ZrSn2GeO8 [I-4] was studied in GGA-PBE (remark: doubtful: the cell and its end members may not have kept one structure), where its formation energy referenced to the I-42m phases of Zr3GeO8 and Sn3GeO8 equals 6.364 meV atom⁻¹.